Computed values

Crystal & Symmetry & Method & Specific surface energy [J/m²] \\
\hline
(10$\bar{1}$1)-oriented ScAsO$_{3}$ surface & R3m & r2SCAN & 0.74 \\